Calculated properties

- Ti2VC2 in C2/m, No. 12: r2SCAN shear modulus 133 GPa, Young's modulus 327 GPa, Poisson ratio 0.22, density 4.91 g/cm³, hydrostatic bulk modulus 196 GPa, universal anisotropy index 0.21
- Ni5Ga in Cmmm: r2SCAN shear modulus 90.8 GPa, Young's modulus 237 GPa, Poisson ratio 0.31, density 9.24 g/cm³, hydrostatic bulk modulus 206 GPa, universal anisotropy index 1.1
- NiCr3P6Te2O24 in P1, No. 1: r²SCAN+U shear modulus 47.8 GPa, Young's modulus 113 GPa, Poisson ratio 0.18, density 3.84 g/cm³, hydrostatic bulk modulus 56.9 GPa, universal anisotropy index 0.69
- ScMg3Au2 in Pmc21, No. 26: r2SCAN shear modulus 20.0 GPa, Young's modulus 54.8 GPa, Poisson ratio 0.37, density 7.16 g/cm³, hydrostatic bulk modulus 67.7 GPa, universal anisotropy index 4.3
- Ca5InAl2 in I4/mcm, No. 140: r2SCAN shear modulus 18.6 GPa, Young's modulus 46.3 GPa, Poisson ratio 0.25, density 2.42 g/cm³, hydrostatic bulk modulus 30.1 GPa, universal anisotropy index 0.93
- HfTiZn4 in F-43m: r2SCAN shear modulus 77.8 GPa, Young's modulus 192 GPa, Poisson ratio 0.23, density 8.73 g/cm³, hydrostatic bulk modulus 120 GPa, universal anisotropy index 0.01
- Mn2Pt9Cu in P4/mmm, No. 123: r2SCAN shear modulus 85.0 GPa, Young's modulus 227 GPa, Poisson ratio 0.34, density 18.1 g/cm³, hydrostatic bulk modulus 232 GPa, universal anisotropy index 0.46
- CsB9H14 in P-1, No. 2: r2SCAN shear modulus 3.6 GPa, Young's modulus 9.5 GPa, Poisson ratio 0.32, density 1.68 g/cm³, hydrostatic bulk modulus 8.0 GPa, universal anisotropy index 4.4
- BaMgAlSn2 in I-4m2, No. 119: r2SCAN shear modulus 17.5 GPa, Young's modulus 46.1 GPa, Poisson ratio 0.32, density 4.97 g/cm³, hydrostatic bulk modulus 41.9 GPa, universal anisotropy index 0.39
- KHg(CN)2I in Cmcm, No. 63: r²SCAN+rVV10 shear modulus 7.5 GPa, Young's modulus 19.8 GPa, Poisson ratio 0.32, density 4.15 g/cm³, hydrostatic bulk modulus 18.8 GPa, universal anisotropy index 1.0
- MgIr5Al4 in P4/mmm: r2SCAN shear modulus 135 GPa, Young's modulus 337 GPa, Poisson ratio 0.25, density 13.3 g/cm³, hydrostatic bulk modulus 225 GPa, universal anisotropy index 0.01
- Bi2CdS4 in C2/m, No. 12: r²SCAN+rVV10 shear modulus 18.0 GPa, Young's modulus 47.1 GPa, Poisson ratio 0.31, density 6.41 g/cm³, hydrostatic bulk modulus 40.2 GPa, universal anisotropy index 2.3
- Rh3Zn5 in Cmmm: r2SCAN shear modulus 46.2 GPa, Young's modulus 127 GPa, Poisson ratio 0.37, density 9.86 g/cm³, hydrostatic bulk modulus 164 GPa, universal anisotropy index 10
- TiCo2B4 in Immm, No. 71: r2SCAN shear modulus 204 GPa, Young's modulus 495 GPa, Poisson ratio 0.21, density 6.18 g/cm³, hydrostatic bulk modulus 285 GPa, universal anisotropy index 0.13
- ScMnNiSi2 in I-4m2: r2SCAN shear modulus 66.9 GPa, Young's modulus 170 GPa, Poisson ratio 0.27, density 4.89 g/cm³, hydrostatic bulk modulus 125 GPa, universal anisotropy index 0.08
- KYF4 in P31, No. 144: r2SCAN shear modulus 26.3 GPa, Young's modulus 68.0 GPa, Poisson ratio 0.29, density 3.50 g/cm³, hydrostatic bulk modulus 54.9 GPa, universal anisotropy index 0.22 [lab value: KYF4 (phase not stated): density = 3.6 g/cm³]